## IrPtZn6 (Pmm2)
DFT (r2SCAN) results
ħω_p: 5.56 eV
√⟨v_F²⟩: 7.55 ×10⁵ m/s
interconnect figure of merit ρλ: 12.7 ×10⁻¹⁶ Ω m²
plasma frequency along the direction where it is lowest: 3.98 eV
maximum plasma frequency: 7.17 eV
resistivity × MFP along the best axis: 7.94 ×10⁻¹⁶ Ω m²

## PrP3O9 (C2221)
DFT (r2SCAN) results
B/G: 2.39
v_l: 5.70 km/s
transverse acoustic velocity: 2.96 km/s
average elastic wave velocity v_m: 3.31 km/s
Debye characteristic temperature: 412 K
glass limit of κ_lat: 1.1 W m⁻¹ K⁻¹